With RPBE ΔSCF on r2SCAN+rVV10 geometries, we obtain for an O atom (in C12H9Co2O6; bonded to C; O-C 1.18 Å) of reacted dicobalt hexacarbonyl tert-butylacetylene (split into C12H9Co2O6 (on O and Ru) and H (on Ru)) on Ru(0001), with a quarter layer of O in hcp hollows (2×2) (coverage 0.57 per nm²) (remark: not checked against measurements; other products may be lower) a core-level O 1s binding-energy shift (relative to O bonded to C in gaseous CCTBA, after adding the adsorbate-free surface's work function) of -3.24 eV.
Calculations on an O atom (of a hydroxyl; neighbours Ga at 1.83 Å (which has 4 O), Ga at 1.92 Å (5 O); H at 1.013 Å; 1.01 Å from the defect) at interstitial H (charge +1; as a hydroxyl; nearest metals Zn at 2.5 Å, Ga at 2.5 Å, Ga at 2.5 Å, Ga at 2.6 Å and Zn at 2.8 Å) in amorphous oxide of Ga and Zn in the atomic ratio 1:1 with LAK ΔSCF on r2SCAN geometries (remark: a learned potential made the glass; includes a lasting rearrangement of the glass; without the cell's charged background, about 0.2 eV higher per unit of positive charge) yield a core-level O 1s binding-energy shift (relative to its element's mean in the defect-free film) of 1.37 eV.